Computed values

With one-shot HSE06 on r²SCAN+rVV10 orbitals and geometries, we obtain for an isolated slab of 4 cation layers cleaved from bulk rutile TiO2 (P42/mnm) along the (110) plane (2×1 slab model with a 38 Å² cross section, 4 HF added to each of its two faces) (remark: not checked against measurements; these methods wrongly put other TiO2 phases below rutile) an energy relative to bulk rutile (P42/mnm) and isolated HF at 0 K of -261.8 meV per cation.